r²SCAN+rVV10 gives the (112) face of RbTl₂Sn₂ [I4/mmm] an E_vac − EF of 3.8 eV.
DFT-r2SCAN predicts that the (101̄0) face of Fe₇Co [R3̄m] has an E_vac − EF of 4.1 eV.
DFT-r2SCAN predicts that the (111) face of FeCo₂B [Pnma] has an E_vac − EF of 4.5 eV.
DFT-r2SCAN gives the (101̄0) face of Sc₃P₂Te [P6₃/mmc] an E_vac − EF of 3.8 eV.
r²SCAN+rVV10 predicts that the (001) face of Cu₃GaTe₄ [I4̄2m] has an E_vac − EF of 5.4 eV.
DFT-r2SCAN predicts that the (201) face of HfTa₃C₄ [Cmmm] has an E_vac − EF of 3.4 eV.
DFT-r2SCAN predicts that the (111) surface of RuIr3 [I4/mmm] has an E_vac − EF of 5.0 eV.
DFT-r2SCAN gives the (101̄0) face of Sr₂Au₃In₄ [P6̄2m] an E_vac − EF of 3.3 eV.
DFT-r2SCAN predicts that the (112) surface of Ta3Nb7 [C2/m] has an E_vac − EF of 4.7 eV.
DFT-r2SCAN gives the (001) face of Zr₃Bi [I4̄] an E_vac − EF of 3.5 eV.
r²SCAN+rVV10 gives the (010) face of AgGe₂Te₃ [Immm] an E_vac − EF of 4.8 eV.
DFT-r2SCAN gives the (110) face of BaSrAuSi₃ [Fmmm] an E_vac − EF of 3.0 eV.
DFT-r2SCAN predicts that the (110) surface of La2B3C2 [Cmmm] has an E_vac − EF of 1.9 eV.
DFT-r2SCAN gives the (101̄) face of Pd₆Ag₃Ge [P2₁/m] an E_vac − EF of 4.5 eV.
DFT-r2SCAN gives the (10-10) surface of CaIn2P2 [P63/mmc] an E_vac − EF of 3.4 eV.
DFT-r2SCAN gives the (112̄0) face of CaCu5-type LaNi₅ an E_vac − EF of 3.7 eV. Experiment gives LaNi5 (phase not stated) a work function of 3.47 eV (1200 to 1450 K, thermionic, at maximum emission current, thermionic emission).
DFT-r2SCAN predicts that the (112) face of IrGa₄Al [I4/mcm] has an E_vac − EF of 4.3 eV.
r²SCAN+D4 gives the (011) face of TiAsTe [Immm] an E_vac − EF of 5.0 eV.
DFT-r2SCAN gives the (150) surface of Ti5Os [Cmmm] an E_vac − EF of 3.7 eV.
r²SCAN+rVV10 predicts that the (201) face of La₅N₄Cl [C2/m] has an E_vac − EF of 1.9 eV.
DFT-r2SCAN gives the (321) surface of Y12Ni6Pb [Im-3] an E_vac − EF of 3.2 eV.
DFT-r2SCAN gives the (150) surface of Ti2Ge3 [Cmce] an E_vac − EF of 4.3 eV.
DFT-r2SCAN gives the (102) face of monoclinic Cu₆Sn₅ an E_vac − EF of 4.5 eV.
DFT-PBEsol predicts that the (151) face of La₂InN [Cmcm] has an E_vac − EF of 2.6 eV.